Ru3ZnSiGe (space group I4/mmm) by HSE06 hybrid DFT (remark: doubtful: the cell and its end members may not have kept one structure) -> energy of mixing from Ru3ZnSi2 and Ru3ZnGe2 in the P4/mmm structure 15.36 meV/atom